DFT results

When Mo(CH2CHCH2)Cp(CO)2 adsorbed on Mo(110) precovered with 9.1 NH per nm² (1.75 nm² cell) is calculated with rev-vdW-DF2 (remark: the layer has a lower arrangement that the search missed), the longest C-O bond length within the adsorbate is 1.36 Å.